DFT results

Task: estimate the r2SCAN+rVV10 result for a monolayer of NbOI2-structured NbOClBr with its Cl above and its Br below (uniform polarization reversal at fixed lattice) (remark: not checked against measurements).
Answer: ΔEsw 18.18 meV per 8-atom cell